formula, system, method, remark, ¹¹⁵In isotropic hyperfine coupling constant [MHz], smallest-magnitude principal value of the ¹¹⁵In hyperfine tensor [MHz], A_mid(¹¹⁵In) (hyperfine principal value of intermediate magnitude) [MHz], principal ¹¹⁵In hyperfine coupling constant of greatest magnitude [MHz]
amorphous InGaZnO4 (cooled at 3 K/ps), "In atom (neighbours O at 2.08, 2.11, 2.11, 2.16, 2.23 and 2.35 Å; nearest metal In at 3.20 Å; 3.78 Å from the defect) at an O vacancy holding one H (charge 0; as H on metal; the missing O was bonded to 1 In and 2 Ga; nearest metals Ga at 1.8 Å, Ga at 2.2 Å, In at 2.4 Å, In at 3.2 Å and In at 3.7 Å)", HSE06 on r2SCAN geometries, not checked against measurements; a learned potential made the glass; it may ionize in a larger cell; this method's Ga and In couplings were 30 to 70% too small in two measured radicals; the isotropic part lacks core polarization; this form is never the stable one in HSE06, 71.5, 70.3, 70.4, 73.6